1. Li2CuSb (F-43m), (110) surface: DFT-r2SCAN specific surface energy 0.57 J m-2
2. Rb3Tl3Bi2 (Cmcm, orthorhombic), (041)-oriented surface: DFT-r2SCAN specific surface energy 0.20 J m-2
3. La4O4SeS2 (Amm2, orthorhombic), (013)-oriented surface: DFT-r2SCAN specific surface energy 0.75 J m-2
4. Sc6MoO12 (R-3, rhombohedral), (21-31)-oriented surface: DFT-r2SCAN specific surface energy 1.02 J m-2
5. Sr2NbO4 (I4/mmm), (101) surface: DFT-PBEsol specific surface energy 0.86 J m-2
6. Mg2HgTe3 (Imm2, orthorhombic), (100)-oriented surface: DFT-r2SCAN specific surface energy 0.30 J m-2
7. ScRuGe (P-62m, hexagonal), (0001)-oriented surface: DFT-r2SCAN specific surface energy 2.00 J m-2
8. CrB-type manganese monoboride, (010)-oriented surface: DFT-r2SCAN specific surface energy 2.29 J m-2
9. Co3InSn2 (P6/mmm, hexagonal), (0001)-oriented surface: DFT-PBEsol specific surface energy 1.41 J m-2
10. BaZn3Al2 (P6/mmm, hexagonal), (10-10)-oriented surface: r²SCAN+rVV10 specific surface energy 0.88 J m-2
11. Ta2Be (I4/mcm), (310) surface: DFT-r2SCAN specific surface energy 2.95 J m-2
12. AlICl2 (C2/m, monoclinic), (31-2)-oriented surface: r²SCAN+rVV10 specific surface energy 0.11 J m-2